Crystal	Space group	Case	Method	Remark	Result
Hf2TiZr6Ag3	#65	+1.5% biaxial strain in the (001) plane	r²SCAN	-	maximum distance from Ti to its first-shell neighbors 3.178 angstrom; relative change in the (001) interplanar spacing -1.944 %
Hf2TiNbGe2	#115	-	PET-OMat-S (machine-learned potential)	-	lowest ω_opt(Γ) (< 0 if imaginary) 89.93 cm^-1
BaPt2Ga2	I4/mmm	on the lattice of BaAu2Ga2	r²SCAN	-	ρ × λ parallel to the c axis 33.26 10⁻¹⁶ Ω m²
HfIrPtNi	Pmmm	-	r²SCAN	-	magnetic moment 0.16 μB/atom
LaRhAu2	I4/mmm	-	vdW-DF-C09	without LO-TO splitting	top zone-centre optical mode 178 cm^-1
CuAsN2	I-42d	-	GAM	doubtful: the gap is so narrow that the bands may be crossed or inverted	calculated band gap 0.11 eV
TaPd2In	P4/mmm	-	r²SCAN	-	calculated band gap 0.00 eV
Sr2LuFeO6	#225	-	GGA-PBEsol	not the ground state; doubtful: two programs disagree under PBEsol	calculated band gap 0.25 eV
YNiSi	#129	-	HSE06	-	formation enthalpy -0.84 eV/atom
Ag5Sn	#5	-2% biaxial strain in the (100) plane	r²SCAN	-	maximum distance from Sn to its first-shell neighbors 3.007 angstrom; relative change in the (100) interplanar spacing 2.672 %
ordered Cd0.25Zn0.75O	#115	-	r²SCAN	-	density ρ 6.047 g/cm³; avg. NN distance r_NN 2.003 angstrom; a-axis lattice constant 3.290 angstrom; cell parameter along the c axis 9.453 angstrom; ⟨d_NN⟩ (O site, 4-fold coordination) 2.029 angstrom
Mg2Cd2Hg2TeS5	#5	-3% uniaxial strain along [010]	EV93	-	calculated band gap 1.36 eV
MgSiO3 post-perovskite	-	+2.25% shear strain between [010] and [100]	GGA-PBEsol	-	E(ε) − E(0) 0.978 meV per atom; σ_shear 1.699 GPa
Sr2PtPd3	#166	+1.6% biaxial strain in the (10-10) plane	vdW-DF3-opt2	-	D(E) averaged from about 0.2 eV below to about 0.2 eV above E_F 0.547 states/eV per atom; E(ε) − E(0) 5.049 meV per atom; mean biaxial stress (tension positive) 2.479 GPa
Eu2Pd4AsP3	#38	-	optB86b-vdW+U	-	D(E) averaged from about 0.2 eV below to about 0.2 eV above E_F 0.389 states/eV per atom; near-E_F spin polarization 3.66 %; maximum spin magnetic moment on a single atom 6.693 μ_B
InB3As2Sb2	R3m	-	PET-MAD-S 1.6 (machine-learned potential)	-	lowest ω_opt(Γ) (< 0 if imaginary) 42.30 cm^-1